Simulation summary

Calculations on Al4AsSe3 (I4/mmm) with HISS yield a lowest optical phonon at the zone centre (negative if imaginary) of 90.77 cm⁻¹.
Calculations on Rb$_{2}$Li$_{2}$SrP$_{2}$ (R-3m) with MACE-MPA-0 (machine-learned potential) yield a lowest optical phonon at the zone centre (negative if imaginary) of 40.85 cm⁻¹.